Calculated properties

Calculations on F substituting for O in NaNbO3 (R3c) (1 in 18) with r2SCAN+D3(BJ)-ATM (remark: doubtful) yield a net magnetic moment of the simulation cell (spin only) of 0.250 μB and a maximum atom-resolved spin moment of 0.050 μB.
Calculations on a neutral missing Hf atom (V_Hf) in anatase HfO2 (30-atom simulation cell) with DFT (PBE) yield a net magnetic moment of the simulation cell (spin only) of 4 μB and a maximum atom-resolved spin moment of 0.643 μB.
With RPBE, we obtain for a neutral Ga antisite on the P site (Ga_P) in zincblende GaP (32-atom simulation cell) (remark: doubtful: the moment doesn't fit the electron count, so bands are partly filled on this k-mesh) a net magnetic moment of the simulation cell (spin only) of 0.888 μB and a maximum atom-resolved spin moment of 0.222 μB.
Calculations on Fe on the vanadium site (Fe_V) (site 2 of 2) in TaVP2 (C2, #5) (16.7% Fe doping) with DFT (PBE) (remark: doubtful: the moment doesn't fit the electron count, so bands are partly filled on this k-mesh) yield a net magnetic moment of the simulation cell (spin only) of 2.605 μB and a maximum atom-resolved spin moment of 1.968 μB.
Calculations on a neutral missing Sb atom (V_Sb) (site 5 of 5) in ordered Ga0.8Al0.2Sb (Cm, #8) (30-atom simulation cell) with r2SCAN meta-GGA (remark: doubtful: the moment doesn't fit the electron count, so bands are partly filled on this k-mesh) yield a net magnetic moment of the simulation cell (spin only) of 0.556 μB and a maximum atom-resolved spin moment of 0.051 μB.
With DFT (PBEsol), we obtain for Fe substituting for Mo in WMoS4 (P-6m2) (under +2% of biaxial strain in the (0001) plane, 1 in 4) (remark: doubtful) a net magnetic moment of the simulation cell (spin only) of 2.062 μB and a maximum atom-resolved spin moment of 2.008 μB.
Calculations on I substituting for Se (next to 3 Mo) in MoCrS2Se2 (P3m1) (25% I) with DFT (PBE) (remark: doubtful) yield a net magnetic moment of the simulation cell (spin only) of 0.225 μB and a maximum atom-resolved spin moment of 0.118 μB.
With PBE+D3(BJ), we obtain for Zn on the Ga site (Zn_Ga) in In3GaSe2S2 (P3m1, #156) (-3% biaxial strain in the (0001) plane, 1/4 doping) (remark: doubtful: the moment doesn't fit the electron count, so bands are partly filled on this k-mesh) a net magnetic moment of the simulation cell (spin only) of 0.555 μB and a maximum atom-resolved spin moment of 0.029 μB.